Simulation summary

Crystal  Symmetry  System  experiment  Functional  Remark  Result
WSiC$_{2}$  R3m  (11$\bar{2}$0) facet, 6.2 Å slab  -  GGA-PBEsol  -  electron affinity 4.7 eV
Al$_{3}$As$_{2}$Sb  I$\bar{4}$m2  (100) facet, 8.3 Å slab  -  rSCAN  -  calculated smallest direct gap 1.532 eV
In$_{9}$Ga$_{3}$Se$_{6}$TeS$_{5}$  P31m  -  -  PBE+D3(BJ)  -  mean electron mass 0.11 m_e
MgZn$_{3}$S$_{3}$Se  Cm  (010) facet, 3.9 Å slab  -  PBE+D3  -  ionization energy 6.4 eV
Fe$_{2}$CoPd  P4/mmm  -  -  GGA-PBEsol  -  bulk modulus 203 GPa
In$_{3}$Al$_{2}$P$_{4}$As  Cm  neutral point defect V$_\text{Al}$ (site 1 of 2), 30-atom supercell, referenced to the pure elements  -  GGA-PBE  doubtful: it includes the strain energy of another functional's geometry  defect formation energy 3.6 eV
TaNbAl$_{6}$  C2/m  (010) facet, 5.7 Å slab  -  PET-OMat-S (machine-learned potential)  -  surface energy 1.9 J/m2
Nb$_{2}$CN  Imm2  -  -  GGA-PBE  -  lattice constant a 3.008 Å; lattice constant b 5.737 Å; lattice constant c 5.213 Å; density 7.821 g/cm³; mean distance to the nearest neighbour 2.234 Å; shortest distance between two atoms 2.231 Å
RuPd$_{2}$NiGe$_{2}$  P4/nmm  (100) facet, 7.3 Å slab  -  GGA-PBE  -  work function 4.4 eV
CuPt-ordered GaAlAs$_{2}$  R3m  (11$\bar{2}$0) facet, 8.1 Å slab  -  PBE+D3(BJ)  -  ionization energy 5.1 eV
L21 VMn$_{2}$Al  -  (110) facet, 8.1 Å slab  -  SevenNet-0 (machine-learned potential)  -  surface energy 2.2 J/m2
Hf2Pt2Se3S5  -  sheet  -  GGA-PBEsol  -  electron affinity 4.8 eV
In$_{2}$S$_{3}$ (indium sulfide)  R$\bar{3}$c  (10$\bar{1}$1) facet, 8.2 Å slab  bulk In2S3 (β, I41/amd): band gap = 2.0 eV (direct)  WC  -  calculated band gap 1.4 eV
CaCo2As2  I4/mmm  (101) surface, 11.2 Å film  -  GGA-PBE  -  density of states within about 0.2 eV of the Fermi level 0.715 states/eV per atom; spin polarisation near the Fermi level 15.27 %; largest spin moment on one atom 0.366 μB
SnSSe  C2/m  nanosheet, 2 monolayers  -  HSE  -  electron affinity 5.1 eV
Sc$_{3}$InGaN$_{5}$  Cm  point defect Zr$_\text{Sc}$ (site 3 of 3), substituted fraction x = 1/9  -  GGA-PBEsol  -  substitution energy 0.4 eV